Calculations on the (11-20) hexagonal AgCeGe surface (space group P6_3mc) (9.0 Å film) with MACE-MPA-0 (machine-learned potential) yield an E_surf of 1.02 J/m².
Calculations on the (11-20) surface of MgAlB4 (space group P6/mmm) (9.1 Å film) with r2SCAN yield an E_surf of 2.62 J/m².
Calculations on the (110) cubic AlIrLiTa surface (space group F-43m) (6.5 Å film) with HISS (remark: doubtful: it includes the strain energy of another functional's geometry) yield an E_surf of 2.75 J/m².
Calculations on the (0001) rhombohedral AlCa4Zn2 surface (space group R-3m) (8.4 Å film) with PBEsol yield an E_surf of 0.45 J/m².